Simulation summary

Crystal	Symmetry	Case	Method	Remark	Result
Ge dangling bond backed by two Si and one Ge near the interface of SiO2 on relaxed Si0.5Ge0.5(001)	-	0.9 Å into the Si0.5Ge0.5 from interface 1, total charge 0, reaction: Ge• + H2S → Ge-SH + H	r²SCAN	one path at one site in one model; the released atom ends up bonded, not free; not checked against measurements	energy of the initial state relative to the neutral dangling bond alone and H2S in the gas 0.28 eV; energy of the final state relative to the neutral dangling bond alone and H2S in the gas 0.58 eV
BiSbTe3	No. 10	rhodium at the antimony position, ordered alloy, chemical potentials referenced to the elemental phases	HSE06	an unsure finite-size correction; a hybrid suits this metal reservoir poorly; not checked against measurements	formation energy with Fermi level in mid gap -0.64 eV; most stable charge with Fermi level in mid gap 0.00 e; formation energy with Fermi level at valence band top (charge 0) -0.64 eV
H-covered InN(000-1)	-	reaction InCH3(g) → InCH3* (adsorption of a growth species), H on three top atoms in four, 1.30 nm² cell	RPBE//r2SCAN+rVV10	not checked against measurements	adsorption energy (negative if bound) -0.56 eV
elementary step Al(N(CH3)2)Cl2* → Cl* + Al(N(CH3)2)Cl* on the Al termination of NiAl(100)	-	-	rev-vdW-DF2	this method puts whole depositions too far uphill	reaction energy (each species adsorbed separately) -0.15 eV
the aqueous cleavage of the Ge-O bond of GeF3-OSi(OH)3 (a cluster model of a silicate of Ge) by HF	-	3 further explicit waters, etchant at 1 mol/L, associative path	B3LYP-D4/C-PCM	this method missed its lab check	Gibbs energy rise at 25 °C (between the two points that set ωB97M-V's barrier) 39.2 kJ/mol
TMS-silylated amorphous SiO2 with 2.1 O-SiMe3 and 2.1 OH per nm²	-	O atom (in C2H4O; bonded to C, and to Si of the surface) of reacted MeCHO (turned into C3H7O (with CH3 from the slab, on Si)), coverage 0.69 × 10¹⁴ cm⁻²	PBEsol ΔSCF on r2SCAN+rVV10 geometries	its lab check passed, but had no case like this; one small patch, and a learned potential made the glass; the surface is metastable, as it has a lower form; other products may be lower	core-level O 1s binding energy (from the vacuum level of the adsorbate-free surface, calibrated to one measured line) 536.64 eV; core-level O 1s binding-energy shift (relative to the substrate's own line) -0.91 eV
SiI4 adsorbed on bare monoclinic HfO2(-111)	-	coverage 0.76 per nm², intact	RPBE-D3//r2SCAN+rVV10	not checked against measurements; at best metastable, as a reacted form is lower in r2SCAN+rVV10	adsorption energy (negative if bound) -0.85 eV
thermal ALD of Ru on Ru(10-11) from Ru(acac)2(CO)2, then H2O	-	doses: 10 Pa for 2 s then 100 Pa for 10 s, with 5 s purges, acac: acetylacetonate	a mean-field microkinetic model on r2SCAN+rVV10//rev-vdW-DF2 (worse than guessing on published processes)	this model missed its lab check; the precursor already loosens a ligand as it lands; the model has no sink for the precursor's carbon, so any that stays limits growth	lowest temperature of the ALD window (scanned from 50 to 400 °C) 275 °C
Si2Cl6(ads) → SiCl2SiCl3(ads) + Cl(ads) on Si-terminated CoSi2(111), CH2CHCH2-precovered at 5.4 nm⁻²	-	supercell area of 1.12 nm²	rev-vdW-DF2	this method missed its lab check on clean surfaces' barriers; the barrier may be too high, as the path starts above the reactants' lowest state; the surface itself rearranges; the layer rearranges into a higher form than its reference, and a lower one may exist; the barrier may be too low, as DFT didn't follow the whole path	energy of the transition state relative to the gas-phase reactant 0.76 eV
a Ga vacancy near the interface of SiO2 on GaN(1-100)	-	1.5 Å into the GaN from interface 2, at a site bonded to 4 N	TASK	one site in one model; a metastable level in HSE06; the defect moves or rebonds away from this site; the same calculation in HSE06 missed its lab check	transition level above valence band of GaN (+3/+2) 0.41 eV; transition level above valence band of GaN (+3/0) 0.29 eV; transition level above valence band of GaN (+2/+1) 0.18 eV
ZnO (P63mc) with S on 1.39% of the O sites (5.9×10²⁰ cm⁻³)	-	periodic array of neutral dopants, at the undoped r2SCAN lattice, no spin-orbit coupling	TASK on r2SCAN geometries	not checked against measurements	dopant scattering potential for electrons (rms matrix element times cell volume, between states 0.40 Å⁻¹ apart and 0.54 eV from the band edge) 57 eV Å³
amorphous Y2Si2O7	-	one H2 molecule, at one cell's bottleneck, in a ring of 3 Y, 3 Si and 6 O atoms, centred 1.97 Å from the nearest atom of the undisturbed glass, closest contact H to O 1.90 Å	r2SCAN+rVV10	not checked against measurements; a learned potential made the glass	barrier to permeation (highest point of the easiest path through the glass, relative to the free gas) 0.86 eV; barrier to diffusion (highest point of the easiest path through the glass, relative to the lowest site) 0.98 eV; zero-point correction to the barrier to permeation 0.16 eV
rutile GeO2 (P42/mnm) with Hf at 4.17% of the Ge positions and a dopant density of 1.5 × 10²¹ /cm³	-	neutral dopants on a regular lattice, r2SCAN cell of the dopant-free crystal, SOC off	TASK on r2SCAN geometries	not checked against measurements	mean energy of the lowest Hf d level in the conduction band (above the valence band edge) 5.73 eV; bottom of the lowest Hf d level in the conduction band (above the valence band edge) 5.59 eV; top of the lowest Hf d level in the conduction band (above the valence band edge) 5.85 eV; filling of the lowest Hf d level in the conduction band 0.0 %; share on Hf of the lowest Hf d level in the conduction band 49 %
ordered Hf0.5Zr0.5O2	No. 7	carbon-tungsten pair (C_O–W_Hf), polar orthorhombic, layer-by-layer Hf/Zr ordering on (001), defect charge -2, O site (nearest neighbors: 2 Hf at 2.13–2.25 Å, 2 Zr at 2.13–2.26 Å)	r²SCAN	-	Bader charge of Zr (one atom 3.6 Å from the defect's centre) 2.65 e; Bader charge of Hf (one atom 3.8 Å from the defect's centre) 2.64 e; Bader charge of Zr (one atom 4.2 Å from the defect's centre) 2.65 e
zircon-type HfSiO4	-	lanthanum-lanthanum pair (La_Hf–La_Hf), charge -1, spin 1/2, about C2h symmetry, nucleus: Si with 4 O at 1.60 to 1.61 Å, 1.61 Å from the atom with the most spin, mean of 2 alike	PBEsol on HSE06 geometries	the isotropic part lacks core polarization	isotropic ²⁹Si hyperfine coupling a 10.0 MHz; axial ²⁹Si hyperfine coupling b (A∥ = a + 2b) -0.36 MHz
initially bare Si(111), with adatoms and rest atoms (2×2), after adsorbing 7.8 Br per nm²	-	reaction Br(g) → Br(surface), 1.53 nm² cell	HSE06//r2SCAN+rVV10	r2SCAN+rVV10 missed its lab check on metals; a rebuilt layer, which a real surface needn't reach	mean reaction energy (from zero up to this coverage) -3.26 eV
non-crystalline HfAl2O5	-	reaction Al-O + H2 → Al-H + H-O of one molecule with one Al-O bond, one bond chosen for a low-lying TS, d(Al–O) = 1.8 Å, ∠Al–O–Al = 120° and 131° from this bond, 4 O on the attacked Al, 3 Al on the leaving O	rev-vdW-DF2 on r2SCAN+rVV10 geometries	the same calculation in r2SCAN+rVV10 missed its lab check on reaction energies; a learned potential made the glass; other bonds change too; the search is unsure in glasses with a metal; includes a lasting rearrangement of the glass	reaction energy (from the free gas and the empty glass, negative if favourable) 0.92 eV
Rh(CH3)(CO)2* + H* → Rh(CO)2* + CH4* on Rh(100)	-	-	harmonic transition-state theory on optB88-vdW//rev-vdW-DF2	the same calculation in rev-vdW-DF2 missed its lab check on barriers; the saddle is only one stage's, and another may be higher; DFT didn't follow the whole path	log10 of the forward rate constant in s⁻¹ (200 °C, per site at unit coverages) 7.3; log10 of the forward rate constant in s⁻¹ (300 °C, per site at unit coverages) 8.3; log10 of the forward rate constant in s⁻¹ (400 °C, per site at unit coverages) 9.0; log10 of the backward rate constant in s⁻¹ (300 °C, per site at unit coverages) 4.9
unsupported (010) thin film of β-phase (C2/m) Ga2O3 with a thickness of 12 cation layers	-	indices in the a, b, c = 12.2, 3.0, 5.8 Å setting, adsorbate-free	r2SCAN+rVV10	not checked against measurements	surface energy (mean of both faces) 1.78 J/m2; energy relative to the bulk β (C2/m) phase 320.1 meV per cation; magnitude of the difference between its faces' vacuum levels 0.00 eV
amorphous La2Si2O7	-	reaction La-O + H2 → La-H + H-O of one molecule with one La-O bond, mean over 3 typical bonds	PBE0-D3(BJ) on r2SCAN+rVV10 geometries	barely checked against measurements; a learned potential made the glass; probably about 0.2 eV too low, to judge by coupled cluster on molecules; the search is unsure in glasses with a metal; many such bonds gave no path; at some sites the attacked bond doesn't fully break	transition-state energy (relative to the free gas and the empty glass) 1.83 eV
H2O* + F* → HF* + OH* on Ir(211) predosed to 12.8 F per nm²	-	supercell area of 1.09 nm²	optB88-vdW//rev-vdW-DF2	the same calculation in rev-vdW-DF2 missed its lab check on clean surfaces' barriers; the layer rearranges into a higher form than its reference, and a lower one may exist; it binds differently on the clean surface; the clean surface's value is doubtful	energy of the transition state less that on the clean surface, both relative to the gas 0.51 eV
TaC	No. 225	unsupported (110) film with a thickness of 1.74 nm, made, 11-layer slab	r²SCAN	this method missed its lab check on elements' work functions	work function 3.98 eV
the second transition state in the aqueous cleavage of the Si-O bond of Si(OH)F2-OSiH3 (a cluster model of SiO2) by acid hydrolysis with H3O⁺	-	2 further explicit waters, etchant at 1 mol/L, associative path; at this point: H transfer	B3LYP-D4/C-PCM	-	Si-O distance (bond to the leaving group) 1.801 Å; magnitude of the imaginary frequency 160 cm-1
the aqueous cleavage of the Zn-Te bond of Zn(OH)(H2O)2-TeH (a cluster model of ZnTe) by acid hydrolysis with H3O⁺	-	3 further explicit waters, etchant at 1 mol/L, hydrolysis	B3LYP-D4/C-PCM	this method missed its lab check; the metal has fewer neighbors than in many solids, so may react far more easily than its film; the metal may hold too few waters; ωB97M-V's barriers on metals are below measured ones	Gibbs energy rise at 25 °C (between the two points that set ωB97M-V's barrier) 56.3 kJ/mol
bare Al(111)	-	C atom (in C5H7O2; bonded to O and 2 C; one of 2 alike) of the adsorbed product of the step Cu(acac)2 → Cu(acac)* + acac*, coverage 0.91 per nm²	RPBE ΔSCF on r2SCAN+rVV10 geometries	its lab check passed, but had no case like this; the product may have lower forms	core-level C 1s binding energy (from the Fermi level, calibrated to one measured line) 285.59 eV
amorphous In-Ga-Zn-O (In:Ga:Zn = 5:1:3)	-	O atom (bonded to 4 In; to 3 In without the defect; 2.93 Å from the defect) at an O vacancy holding one H (charge -1; as H on metal; the missing O was bonded to 2 In and 2 Zn; nearest metals In at 1.6 Å, In at 2.0 Å, Zn at 2.1 Å, Zn at 3.2 Å and Zn at 3.5 Å)	r²SCAN	not checked against measurements; a learned potential made the glass; metals trap two of the electrons, and in HSE06 such forms are almost never as stable as charge +1; without the cell's charged background, about 0.2 eV higher per unit of positive charge; with the core hole its sign may differ	initial-state O 1s binding-energy shift (relative to its element's mean in the defect-free film) 0.09 eV; initial-state O 1s binding-energy shift (relative to the same atom without the defect) 0.44 eV
borosilicate glass (Si30B8O72 model, Si:B = 15:4)	-	one HF molecule, at one cell's bottleneck, in a ring of 8 Si and 8 O atoms, centred 2.22 Å from the nearest atom of the undisturbed glass, closest contact H to O 1.70 Å	r2SCAN on r2SCAN+rVV10 geometries	not checked against measurements; the glass is a bond-switching model	barrier to permeation (highest point of the easiest path through the glass, relative to the free gas) 0.13 eV; barrier to diffusion (highest point of the easiest path through the glass, relative to the lowest site) 0.62 eV
Hf(cyclo[CCHCHCHCH])(N(CH3)2)3 adsorbed on Hf/N-terminated HfN(100)	-	-	rev-vdW-DF2	an adsorbate's ring lies on the surface, and has nearly left its metal	net Bader charge on the adsorbate -1.13 e; work function change on adsorption (one adsorbate per 1.54 nm²) 0.02 eV; highest harmonic wavenumber of the adsorbate 3104 cm-1
CH3OH(a) → CH3O(a) + H(a) on the Mo(110) surface with a preadsorbed chlorine density of 5.3 atoms/nm²	-	supercell area of 1.12 nm²	rev-vdW-DF2	the layer rearranges into a higher form than its reference, and a lower one may exist	O-H distance in the transition state (breaking bond) 1.20 Å; magnitude of the transition state's imaginary frequency (rigid slab) 1089 cm-1; net Bader charge on the adsorbate in the transition state -0.35 e; zero-point correction to the forward barrier -0.19 eV
gas-phase silylation WH2Cp2 + Si2Cl6 → WH(SiCl3)Cp2 + SiHCl3	-	-	r2SCAN-D4//ωB97X-D3(BJ)	not checked against measurements	reaction enthalpy at 298 K -69.9 kJ/mol
PtAl2	No. 225	unsupported (110) film with a thickness of 2.29 nm, made, at 300 K, for charge transport in the [1-10] direction in a slab of 11 atomic planes	PBEsol + non-self-consistent spin-orbit coupling on rescaled r2SCAN geometries	not checked against measurements	ballistic conductance per width 18.8 G₀/nm; ballistic conductance per cross-sectional area 0.636 ×10¹⁵ S/m²; ratio to the bulk's ballistic conductance per area 0.743; ratio to the bulk's conductivity (at the same constant relaxation time) 0.534
Ni2Al3	No. 164	unsupported (10-10) film with a thickness of 0.76 nm, made, 7 atomic layers, symmetric Al termination	PBEsol on rescaled r2SCAN geometries	-	density of states at the Fermi level 0.265 states/(eV atom)